First-principles data

Crystal, Symmetry, Case, Method, Remark, Result
Fe4PdNi5, Pmmm, "neutral Ni vacancy (site 2 of 3), 40-atom cell", DFT (PBEsol), -, density of states within about 0.4 eV of the Fermi level 0.928 states/eV per atom; spin polarisation near the Fermi level -38.42 %; net spin moment of the cell 55.66 μB; largest spin moment on one atom 2.782 μB
Nb2Mo16C9, "Cm, No. 8", far configuration, DFT (PBEsol), -, density of states within about 0.4 eV of the Fermi level 0.597 states/eV per atom; interaction energy of the pair (negative for attraction) -0.006 eV
La2CoCuO6, "R-3, No. 148", "Co_Cu[0] center, periodic cell with 40 atoms", DFT (PBEsol), -, density of states within about 0.4 eV of the Fermi level 0.574 states/eV per atom; spin polarisation near the Fermi level -70.01 %
Sc3Ge4, "Cmcm, No. 63", "V_Ge[0] center (next to 3 Ge and 6 Sc), periodic cell with 42 atoms", HSE06 hybrid DFT, -, density of states within about 0.4 eV of the Fermi level 0.321 states/eV per atom
Ta2Co, "I4/mcm, No. 140", "Pb_Ta center, 6.25% Pb doping", DFT (PBEsol), -, density of states within about 0.4 eV of the Fermi level 0.940 states/eV per atom
TiIrSi, Pnma, "neutral Si vacancy, 24-atom cell", revTPSS, "doubtful: the average over energy may be far from the value at the Fermi level itself, and can even change the other way", density of states within about 0.4 eV of the Fermi level 0.631 states/eV per atom
Co2Ni2Ge3Si5, "Cm, No. 8", "Fe_Co center (next to 4 Ge and 4 Si), 16.7% Fe doping", HSE12, -, density of states within about 0.4 eV of the Fermi level 0.172 states/eV per atom
Ca2Zn3Ga4Sn, C222, "Ni substituting for Zn (8-fold site), 1 in 9", AM05, -, density of states within about 0.4 eV of the Fermi level 0.286 states/eV per atom
La8Ni6CO15, "C2/m, No. 12", -, OFR2, -, density of states within about 0.4 eV of the Fermi level 0.185 states/eV per atom; spin polarisation near the Fermi level -6.61 %; largest spin moment on one atom 0.703 μB
Mo6PtAl, "P-4m2, No. 115", "Al_Pt[0] center, periodic cell with 32 atoms", HSE06 hybrid DFT, -, density of states within about 0.4 eV of the Fermi level 0.522 states/eV per atom
BaPt2CuAu2, "Cccm, No. 66", -, r2SCAN meta-GGA, -, density of states within about 0.4 eV of the Fermi level 0.360 states/eV per atom; shear modulus (Hill average) 40.65 GPa; Young's modulus (Hill average) 109.2 GPa; energy of mixing from BaPt2Au3 and BaPt2Cu3 in the P6/mmm structure -13.03 meV/atom; Poisson's ratio (Hill average) 0.344; longitudinal speed of sound in a polycrystal 3.533 km/s
GeSi3C, "R3m, No. 160", -, HSE06 hybrid DFT, -, density of states within about 0.4 eV of the Fermi level 0.048 states/eV per atom
NbIrZn, P-62m, "Mg substituting for Zn, 1 in 9", HSE12s, -, density of states within about 0.4 eV of the Fermi level 0.607 states/eV per atom
Ta3WS7Se, "Cm, No. 8", -, DFT-LDA, -, density of states within about 0.4 eV of the Fermi level 0.515 states/eV per atom
LaPd6Bi, "P4/mmm, No. 123", -, optPBE-vdW, -, density of states within about 0.4 eV of the Fermi level 0.392 states/eV per atom
HfZrTa2Te8, P-3m1, "neutral Te interstitial, 36-atom cell", r²SCAN+D3(BJ), "doubtful: the cells may differ in a second way, such as a distortion that only some of them made, so their differences needn't come from the stated change", density of states within about 0.4 eV of the Fermi level 0.386 states/eV per atom